Calculated properties

Q: What does transition-state theory on rev-vdW-DF2//r2SCAN+rVV10 (no better than guessing on published processes) give for the initial uptake of trimethylgallium with no inhibitor on pristine TiN(100) against an amorphous SiO₂ surface carrying 4.1 OH groups per nm² (at 10 Pa precursor) (remark: this method missed its lab check on sticking probabilities; first steps on ideal surfaces, not a film's selectivity; one patch of a glass that a learned potential made; the limits are for a further step that takes 1 s or no time; the slab has a lower form; this approach missed its lab check on selectivity; uptake on TiN(100) may be too high)?
A: The lower limit of log10(uptake rate on TiN(100) / uptake rate on SiO₂) at 150 °C is -11.6, the lower limit of log10(uptake rate on TiN(100) / uptake rate on SiO₂) at 250 °C is -9.6, the lower limit of log10(uptake rate on TiN(100) / uptake rate on SiO₂) at 350 °C is -8.2, the log10 of the TiN(100)/SiO₂ uptake rate ratio, upper limit, at 150 °C is -5.6, the log10 of the TiN(100)/SiO₂ uptake rate ratio, upper limit, at 250 °C is -4.7 and the log10 of the TiN(100)/SiO₂ uptake rate ratio, upper limit, at 350 °C is -4.0.